Simulation summary

r2SCAN0, of the electrons alone, at long wavelengths predicts that ZnAl10O16 [R3m] has a birefringence Δn of 0.013 and a refractive index n of 1.698. r2SCANh, of the electrons alone, at long wavelengths gives ZnAl2O4 spinel [Fd-3m] a birefringence Δn of 0.000 and a refractive index n of 1.770. Measurements on it find a refractive index of 1.805 (gahnite (spinel), at 589 nm, natural mineral). r2SCANh, of the electrons alone, at long wavelengths gives Tl3NbO4 [P63] a birefringence Δn of 0.047 and a refractive index n of 1.953. r2SCAN, of the electrons alone, at long wavelengths gives In2AlN3 [Cmc21] a birefringence Δn of 0.021 and a refractive index n of 2.468. B3LYP, of the electrons alone, at long wavelengths gives Cd4BeTe5 [I-4] a birefringence Δn of 0.008 and a refractive index n of 2.700. HSE06, on the structure from r2SCAN+U, of the electrons alone, at long wavelengths predicts that Gd2MoO6 [C2/c] has a birefringence Δn of 0.074 and a refractive index n of 2.055. r2SCANh, of the electrons alone, at long wavelengths gives La2SnO5 [Pnma] a birefringence Δn of 0.027 and a refractive index n of 1.985. r2SCAN, of the electrons alone, at long wavelengths gives K2Sb4S7 [C2/c] a birefringence Δn of 0.385 and a refractive index n of 2.564. r2SCANh, of the electrons alone, at long wavelengths predicts that CdZn2S3 [Fdd2] has a birefringence Δn of 0.008 and a refractive index n of 2.284. r2SCAN, of the electrons alone, at long wavelengths gives Mg2NbN3 [Cmc21] a birefringence Δn of 0.105 and a refractive index n of 2.291. r2SCAN, of the electrons alone, at long wavelengths gives LuMoO4 [P-1] a birefringence Δn of 0.462 and a refractive index n of 2.358. r2SCAN, of the electrons alone, at long wavelengths gives ZnInAlS4 [I-4] a birefringence Δn of 0.014 and a refractive index n of 2.258. r2SCAN, of the electrons alone, at long wavelengths gives InP3O9 [Cc] a birefringence Δn of 0.021 and a refractive index n of 1.597. HSEsol, of the electrons alone, at long wavelengths gives MgAl2SnAs4 [I-42m] a birefringence Δn of 0.052 and a refractive index n of 2.974. r2SCAN0, of the electrons alone, at long wavelengths gives B20 RuGe [P213] a birefringence Δn of 0.000 and a refractive index n of 4.450. HSE06, on the structure from r2SCAN+U, of the electrons alone, at long wavelengths predicts that LiCoPO4 [Cc] has a birefringence Δn of 0.014 and a refractive index n of 1.620.